[r²SCAN] YPd2Ge (Pnma): resistivity × MFP, worst axis = 48.7 ×10⁻¹⁶ Ω m²
[r²SCAN] Ca4MgIr (C2/c): interband ε2 at 3 eV = 5.1, interband ε2 at 5 eV = 3.2
[r²SCAN] Rb3NaRu2O8 (P-3m1): elastic shear modulus = 16.9 GPa, Young modulus = 42.6 GPa, Poisson ratio (ν) = 0.26, crystal density = 4.03 g cm⁻³, bulk modulus under hydrostatic loading = 29.2 GPa, universal anisotropy index (5G_V/GR + KV/KR − 6) = 0.64
[r²SCAN] Na6VH8 (Fm-3m): magnetic moment = 0.0 μ_B/atom
[r²SCAN] Au7Sb (C2/m): intraband plasma frequency = 5.92 eV, square root of the mean-square Fermi velocity = 9.33 ×10⁵ m/s, ρ·λ = 13.7 ×10⁻¹⁶ Ω m², ωp,min = 5.75 eV, highest plasma frequency ωp in any direction = 6.09 eV, ρ0λ along the best axis = 13.1 ×10⁻¹⁶ Ω m²
[r²SCAN+rVV10] Na6I5Cl (C2/m): volume per atom = 31 Å^3/atom
[r²SCAN] GdP5 (P21/m): band gap pressure coefficient = -21.9 meV/GPa, calculated band gap volume deformation potential = 1.40 eV, calculated aV (lowest direct gap) = 2.51 eV, logarithmic derivative of the magnetic moment with respect to volume = 0.00, bulk modulus under hydrostatic loading = 63.7 GPa
[r²SCAN] ScMn6P4 (P-6m2): Sc 3d partial density of states at the Fermi level per eV per Sc atom = 0.43, Mn 3d partial density of states at the Fermi level per eV per Mn atom = 0.53, P 3p partial density of states at the Fermi level per eV per P atom = 0.12
[r²SCAN] Sr2Au3In2 (Cmcm): Au 5d PDOS per atom integrated over occupied states = 9.7, gold 5d band centre (filled states only, Fermi level at zero) = -4.78 eV, In 5s PDOS per atom integrated over occupied states = 1.4, indium 5s band centre (filled states only, Fermi level at zero) = -5.55 eV, In 5p PDOS per atom integrated over occupied states = 2.5, indium 5p band centre (filled states only, Fermi level at zero) = -2.92 eV
[r²SCAN] Ba8SrAu4 (C2/m): compression modulus = 14 GPa
[r²SCAN] YMgPt (Pnma): heat of formation = -1.0 eV/atom
[r²SCAN] LaIr4Ge6 (I-42m): unscreened free-electron (Drude) plasma energy = 2.85 eV, minimum unscreened plasma energy over polarizations = 0.59 eV, position of the lowest plasmon resonance = 17.44 eV, solar absorptance of an opaque sample = 55 %, visible light transmittance of a 10 nm film = 25 %, width of the hyperbolic region = 0.02 eV
[r²SCAN+rVV10 shifted to the HSE06 gap] C15H13NiS4 (P-1): long-wavelength refractive index = 2.08, high-frequency dielectric constant ε∞ = 4.32, n(589 nm) = 2.21, birefringence Δn at long wavelengths = 0.627, birefringence at a wavelength of 589 nm = 0.904, direct absorption edge (α = 1 μm⁻¹) = 1.79 eV
[r²SCAN+U] PbPuO4 (Pbcm): abs(m_spin) on Pu (SOC) = 1.71 Bohr magnetons, total spin moment M_spin with spin–orbit coupling (SOC) = 1.88 μB per formula unit
[r²SCAN] WIrZn (P4/nmm): elastic shear modulus = 104 GPa, Young modulus = 270 GPa, Poisson ratio (ν) = 0.29, crystal density = 16.8 g cm⁻³, bulk modulus under hydrostatic loading = 209 GPa, universal anisotropy index (5G_V/GR + KV/KR − 6) = 0.64
[r²SCAN] YCu4Ga (Cmmm): volume per atom = 15 Å^3/atom